Simulation summary

PBE run on perovskite TmScO3 finished: formation energy = -3.55 eV atom⁻¹
optB86b-vdW run on CdI2-type RhTe2 finished: magnetic moment = 0.00 Bohr magnetons per atom
PBE run on Sc2CrIr5B2 (P4/mbm) finished: formation energy = -0.69 eV atom⁻¹
r2SCAN run on BaGdCuO2(BO3) (P4bm) finished: maximum on-site magnetic moment = 6.90 Bohr magnetons, spontaneous magnetization = 0.00 T, magnetic energy difference ΔE = E_other − EFM (lowest-energy other order) = -39 meV per magnetic atom
r²SCAN+U run on ZnNiCo3O8 (P-1) finished: formation energy = -1.06 eV atom⁻¹
r²SCAN with spin-orbit coupling run on LiAgIn2Te4 (I-4) finished: split-off energy Δ0 at the VBM in r²SCAN = 0.689 eV, VBM spin splitting (r2SCAN) = 1 meV, αR (VBM, r2SCAN) = 0.11 eV Å, uniaxial share of the spin texture around the valence band maximum, calculated with r2SCAN = 50 %, overall single-axis fraction of the VBM spin texture (r2SCAN) = 50 %
PBE run on WOs3 (P6_3/mmc), no spin finished: density = 21.30 g/cc, atomization energy per atom = 8.46 eV atom⁻¹, DOS at the Fermi level = 0.83 per eV per atom
r²SCAN+rVV10 run on Sc2OTe2 (I4/mmm) finished: density = 4.74 g/cc, formation energy ΔEcp relative to the most competing phases = 200 meV/atom, atomization energy per atom = 5.32 eV atom⁻¹, DOS at the Fermi level = 0.06 per eV per atom